Calculated properties

rigid-ion Morse (force field) predicts that CoZnO2 [P3m1] (remark: not the ground state) has a bulk modulus B of 133 GPa.
PBE+D3(BJ) predicts that TaWS4 [P-6m2, No. 187] has an average volume per atom of 18 Å³/atom.
PBE+D3(BJ) predicts that Re2WTiTe8 [Pm, No. 6] has an average DOS within approximately ±0.4 eV of the Fermi level of 0.447 states/eV per atom.
LDA gives Pt5ZnSi [P4/mmm, No. 123] (remark: without LO-TO splitting) a highest-frequency Γ mode without LO–TO splitting of 393 cm^-1.